Computed values

orthorhombic perovskite TmLaO<sub>3</sub>, zirconium replacing thulium by r2SCAN with HSE06 band edges → ZPL (h⁺ capture at q = 0) 5.26 eV, Franck–Condon shift for hole capture at charge 0 0.96 eV, average phonon energy for hole capture in charge state 0 63 meV, lower bound on the electron–phonon coupling strength (Huang–Rhys S) for hole capture at defect charge 0 15.4, classical hole capture barrier (q = 0) 4.78 eV, peak photon energy emitted if hole capture by the 0 charge state is radiative 4.29 eV
titanium platinum tin silicide (Ti<sub>2</sub>Pt<sub>2</sub>SnSi) (Pm), platinum vacancy, 1a site, fractional coordinates 0.5, 0, 0.75, growth limit where the defect forms most readily by r2SCAN with HSE06 band edges (remark: further charges may be stable) → defect formation energy ΔH<sub>D</sub>,q (q = +2, E<sub>F</sub> = E<sub>V</sub>) 2.15 eV, defect formation energy ΔH<sub>D</sub>,q (q = +1, E<sub>F</sub> = E<sub>V</sub>) 1.89 eV, defect formation energy ΔH<sub>D</sub>,q (q = 0, E<sub>F</sub> = E<sub>V</sub>) 1.77 eV
zinc-blende InP (F-43m), selenium replacing phosphorus neighboring zinc replacing indium by hybrid DFT (HSE06) → total spin moment for q = 0 0 μB
calcium cadmium phosphide (CaCd<sub>2</sub>P<sub>2</sub>) (P-3m1), (10-10) slab, top layer half a plane of Ca, then CdP, from the bulk band edges by hybrid DFT (HSE06) → E<sub>vac</sub> − E<sub>CBM</sub> 1.85 eV